Computed values

Substitutional nitrogen on the oxygen site complexed with copper at an interstitial site in m-hafnium oxide (charge +1, spin 1/2, on the O site with 3 Hf at a mean 2.08 Å, about C1 symmetry, nucleus: N with 1 Cu at 1.90 Å and 3 Hf at 2.09 to 2.14 Å, part of the defect, 1.9 Å from the atom with the most spin) was studied in DD-PBE0 on HSE06 geometries, where its ¹⁴N Fermi contact hyperfine constant equals 8.78 MHz, its ¹⁴N anisotropic hyperfine constant b (A∥ = a + 2b) equals 7.21 MHz, its quadrupolar coupling constant CQ for nitrogen-14 equals 2.88 MHz and its spin-up minus spin-down electron count in the atom's Voronoi cell equals 0.142 electrons.
Within DFT-HSE06, substitutional fluorine on the oxygen site complexed with substitutional gallium on the hafnium site in ordered Hf0.5Zr0.5O2 (space group Pc) (polar orthorhombic phase, Hf and Zr in alternate (001) planes, charge +1, spin 1/2, on the O site with 2 Hf and 1 Zr at a mean 2.11 Å, about C1 symmetry, nucleus: F with 1 Hf at 2.08 Å and 1 Zr at 2.21 Å, part of the defect, 2.66 Å from the atom with the most spin) (remark: a lower, rearranged state exists; in a test radical the isotropic part was over 25% off the all-electron value) is found to have a ¹⁹F principal hyperfine coupling constant (smallest in magnitude) of -10.5 MHz, a ¹⁹F principal hyperfine coupling constant (intermediate in magnitude) of -11.0 MHz, a largest-magnitude ¹⁹F HFC tensor principal component of 22.4 MHz and a core spin-polarization component of the ¹⁹F isotropic HFCC of -5.29 MHz.
Mg on Al's site next to a vacancy of O in α-Al2O3 (space group R-3c) (net spin 0 μB at charge +1 and 1 μB at charge 0) was studied in HSE06 + one-dimensional multiphonon theory (remark: depends on where the coupling is taken; such values missed their lab check badly, and real capture can be far faster), where its direct multiphonon hole capture cross-section at 300 K, charge state 0 equals 1.6e-23 cm², its direct multiphonon hole capture cross-section at 150 K, charge state 0 equals 6.5e-24 cm², its direct multiphonon hole capture cross-section at 450 K, charge state 0 equals 7.8e-23 cm², its hole capture coefficient Cp at 300 K by direct multiphonon capture, initial charge state 0 equals 1.3e-16 cm³/s and its Ea(σp) near 300 K, q = 0 before capture equals 0.07 eV.
An ordered monolayer of the sulfonic acid C4H10O3S (R-SO3H → RSO3* + H*, R = butyl, H* on a surface anion) on bare GaN(10-10) (4.06 molecules per nm², 2 per cell) was studied in rev-vdW-DF2 (remark: this kind of calculation missed its lab check; such tilts were far too large), where its mean tilt angle θ of the tails relative to the surface normal equals 31 °.
The reaction O-SiH(NMe2)2* + OH → O-SiH(NMe2)(OH)* + NMe2 (ligand's substitution by a radical; following O-H* + SiH(NMe2)3 → O-SiH(NMe2)2* + HNMe2; the grafted Si is bonded to one O of the surface) on α-cristobalite SiO2(101) with a single-silanol surface concentration of 4.9 × 10¹⁴ cm⁻² (1.63 nm² surface cell) was studied in HSE06-D3(BJ)//r²SCAN+rVV10 with a CCSD(T) cluster correction (remark: not checked against measurements; a higher saddle may lie on the way), where its energy of the transition state with respect to the infinitely separated reactants equals -1.56 eV, its Ea,rev (from adsorbed products) equals 0.56 eV and its largest energy rise from any state to any later state along the reaction coordinate, including product desorption equals 0.72 eV.
Within r²SCAN on HSE06 geometries, the bismuth–vacancy pair (E center) in c-silicon (charge -1, spin 1, about C3v symmetry, nucleus: Si with 4 Si at 2.36 to 2.37 Å, 3.92 Å from the atom with the most spin, mean of 6 alike) (remark: the isotropic part lacks core polarization) is found to have an A_iso(²⁹Si) of -10.6 MHz and an anisotropic HF interaction constant b for ²⁹Si (defined by A∥ = a + 2b) of -1.95 MHz.
Substitutional carbon on the oxygen site complexed with substitutional hafnium on the zirconium site in monoclinic zirconia (charge +3, spin 1/2, on the O site with 3 Zr at a mean 2.09 Å, about C1 symmetry, nucleus: Zr with 7 O at 2.09 to 2.23 Å, 2.92 Å from the atom with the most spin) was studied in DFT-HSE06, where its e²qQ/h (⁹¹Zr) equals 26.6 MHz, its asymmetry of the EFG tensor equals 0.58, its spin-up minus spin-down electron count in the atom's Voronoi cell equals 0.009 electrons, its s-projected spin magnetization within the atom's PAW sphere equals 0.002 electrons, its Np↑ − Np↓ in the atom's PAW sphere equals 0.001 electrons and its d contribution to the site's PAW-sphere spin magnetisation equals 0.006 electrons.
The reaction Si-Si + NH3 → Si-NH2 + H-Si of one molecule with one Si-Si bond in amorphous SiOₓ with x = 1.75 (modelled as Si40O70) (at one 2.35 Å bond picked as typical, with the attacked Si bonded to 3 O and 1 Si, and the leaving Si to 3 O and 1 Si at angles of 102°, 103° and 132° to the bond, in the product) was studied in r²SCAN+rVV10 (remark: the glass is a bond-switching model; other bonds change too), where its separation between the attacked Si and the departing Si equals 3.40 Å, its r(Si_attacked–N_molecule) equals 1.76 Å, its N–H distance (N from the molecule, H the transferred atom) equals 3.48 Å and its Si(leaving)–H(transferred) distance equals 1.48 Å.
the S-decorated V_N near the interface between Al2O3 and GaN(0001) (1.5 Å deep in GaN, interface 1, Ga-face (0001) GaN/Al2O3) was studied in DFT-HSE06 (remark: one site in one model; the defect moves or rebonds away from this site; includes a wider rearrangement of the stack; a lower state of another sort isn't counted; not checked against measurements), where its energy released on binding a free S atom when EF lies at the top of the GaN valence band equals 1.19 eV.
Within transition-state theory on HSE06-D3(BJ)//r²SCAN+rVV10, the etch step (*Ge)2(*GeI)GeI + HI(g) → (*Ge)(*GeI)GeI2 + *GeH (HI breaking the Ge-Ge back bond) on iodine-passivated Ge(100)-2×1 surface with one iodine atom on each dimer atom (1.28 nm² supercell) (remark: r2SCAN+rVV10 missed its lab check on barriers; a higher saddle may lie on the way; a lower path may exist) is found to have a log10 of the reaction rate per free site in s⁻¹ from the gas phase at 1 Torr and 25 °C of -32.4, a log10 of the reaction rate per free site in s⁻¹ from the gas phase at 1 Torr and 250 °C of -17.3, a log10 of the reaction rate per free site in s⁻¹ from the gas phase at 1 Torr and 600 °C of -9.0, a decadic logarithm of the barrier-crossing rate constant in s⁻¹ from the adsorbed state at 25 °C of -28.0, a decadic logarithm of the barrier-crossing rate constant in s⁻¹ from the adsorbed state at 250 °C of -11.0 and a decadic logarithm of the barrier-crossing rate constant in s⁻¹ from the adsorbed state at 600 °C of -1.9.
Within ωB97M-V/C-PCM//B3LYP-D4 with no outer waters and a literature proton hydration energy, [Cd(C6H5O2)(H2O)4]⁺ = [Cd(C6H4O2)(H2O)3] + H2O + H⁺ (aqueous) (ligand, in any protonation state: catecholate) (remark: the same calculation in ωB97M-V/SMD missed its lab check) is found to have a −log₁₀ Ka (T = 25 °C) of 8.7.
Within r²SCAN+rVV10, a Cl atom (in Cl4Ta; bonded to Ta, and to Ga of the surface; Cl-Ta 2.40 Å, Cl-surface Ga 2.36 Å; one of 2 alike) of reacted TaCl5 (split into Cl4Ta (on Ga and O) and Cl (on Ga)) on clean β-Ga2O3(010) surface (coverage 0.73 × 10¹⁴ cm⁻²) (remark: the surface is metastable, as it has a lower form; other products may be lower) is found to have a height along the surface normal, measured from the adsorbate-free slab's topmost heavy atom of 2.0 Å.
the reaction Ru(CH3C(O)CHC(CH2)O)(acac)(CO)2* → Ru(acac)(CO)2* + CH3C(O)CHC(CH2)O* on Ru(0001) (acac: acetylacetonate) was studied in harmonic transition-state theory on r²SCAN+rVV10//rev-vdW-DF2 (remark: the same calculation in rev-vdW-DF2 missed its lab check on barriers; a ligand is bound by another atom than usual; the barrier may be far too high, as the top wasn't joined to the reactant; no saddle, as the path falls straight to the products), where its lg(k_rev/s⁻¹) at 300 °C, site-normalised, unit coverages equals 3.5.